First-principles data

tetragonal NbAu2Zn3 intermetallic (#123), (101) slab, 8.3 Å film by WC => work function 4.6 eV
calcium copper phosphide CaCuP2, thin film exposing the (100) face, about 10 Å thick (on the ordered crystal's own axes), with La for the outermost Ca by HSEsol => near-Fermi-level density of states (DOS, window half-width ≈ 0.2 eV) 0.262 states/eV per atom, spin polarisation near the Fermi level 21.47 %, highest spin magnetic moment among all atomic sites 0.053 μB
hexagonal ordered Hf0.5Zr0.5Sb0.5As0.5 (#187), neutral Hf-site vacancy, 32-atom cell by HSE12 => near-Fermi-level density of states (DOS, window half-width ≈ 0.4 eV) 0.331 states/eV per atom
ZrTiAs2Te2 (Imm2) by SevenNet-l3i5 (machine-learned potential) => formation energy -0.8 eV per atom
cubic beryllium telluride BeTe (#216), P replacing Te, 1 in 27 by DFT-r2SCAN => unit-cell edge length a 5.630 Å, mean distance between the dopant and its 4 nearest neighbours 2.160 Å, volume change per atom -1.474 %
monoclinic ScCuSeS (#8) by RS-DDH => calculated energy gap 1.6 eV
HfZrCN (P4mm), neutral Hf vacancy (next to 4 C and 2 N), 48-atom cell by DFT-r2SCAN => near-Fermi-level density of states (DOS, window half-width ≈ 0.4 eV) 0.216 states/eV per atom
tetragonal ordered CsCaAs0.25P0.25Sb0.5 (#107) by DFT-r2SCAN => effective mass of electrons 0.52 m0
AuCu3-type YSn3 (#221), (111) slab, 8.0 Å film by DFT (LDA) (remark: doubtful: it includes the strain energy of another functional's geometry) => surface energy per unit area 0.6 J m⁻²
monoclinic zirconium tantalum carbide Zr3Ta5C8 (#8), neutral antisite Zr on the Ta sublattice (site 3 of 5), 48-atom cell, from the pure elements by rMS-RPBEl (remark: doubtful: it includes the strain energy of another functional's geometry) => defect formation energy -0.7 eV
rhombohedral Ag2CuAl2 intermetallic (#160), (11-20) slab, 5.7 Å film by DFT-r2SCAN => mean NN distance 2.564 Å, vertical distance between the film's topmost and bottommost nuclei 4.308 Å, min. internuclear distance 2.419 Å
CaRuGa2 (R-3m), (11-20) surface, 8.4 Å film by DFT-r2SCAN => surface energy per unit area 1.3 J m⁻²
Sr2Zn3Ga4Ge (P-4m2), neutral O interstitial, 30-atom cell by DFT-PBEsol => near-Fermi-level density of states (DOS, window half-width ≈ 0.4 eV) 0.306 states/eV per atom
hexagonal Mn5Co intermetallic (#189) by DFT-PBEsol => lowest ω_opt(Γ) (< 0 if imaginary) 187.9 cm⁻¹
rhombohedral ordered InP0.25As0.75 (#166) by DFT-HSE06 => calculated energy gap 0.0 eV
ordered In0.5Ga0.5Te, Ni replacing In in a sheet, 1 in 9 by DFT-r2SCAN (remark: doubtful: the moment doesn't fit the electron count, so bands are partly filled on this k-mesh) => total magnetic moment per cell 1.5 μB, highest spin magnetic moment among all atomic sites 0.870 μB
Pb3CdSSe3, neutral antisite Pb on the Cd sublattice in a sheet, 32-atom cell by DFT-HSE06 => calculated widest band gap in the vicinity of the Fermi level 1.819 eV, calculated gap between the highest occupied and lowest unoccupied levels 1.819 eV
monoclinic AuAg5Zn6 intermetallic (#12), (100) slab, 6.8 Å film by DFT-HSE06 (remark: doubtful: the k-mesh, or the interpolation on it, may be too coarse) => work function 4.6 eV
monoclinic In2Al intermetallic (#15), (001) slab, 13.3 Å film by r²SCAN+D3(BJ)-ATM+SOC => surface energy per unit area 0.6 J m⁻²
monoclinic V2W2B3C (#8) by DFT-r2SCAN => mean nearest-neighbour (NN) distance of boron for a coordination number of 2 1.805 Å, mean nearest-neighbour (NN) distance of carbon for a coordination number of 2 1.785 Å
trigonal PbSn2Se2Te (#156), (11-20) slab, 8.6 Å film by r²SCAN+rVV10 (remark: doubtful: it includes the strain energy of another functional's geometry) => surface energy per unit area 0.4 J m⁻²
trigonal Cs3H2F (#164), neutral Cs-site vacancy (next to 6 H), 24-atom cell, from the pure elements by DFT-PBEsol => defect formation energy 2.9 eV
monoclinic ordered ZnS0.375Te0.625 (#6), Cu replacing Zn (site 6 of 8), 1 in 16 by DFT-HSE06 => calculated widest band gap in the vicinity of the Fermi level 1.092 eV, calculated gap between the highest occupied and lowest unoccupied levels 0.000 eV
trigonal Mn2GeI6 (#162), free-standing 2D crystal, 1 layer by DFT-HSE06 (remark: not the ground state) => magnetic moment per atom 1.1 μ_B/atom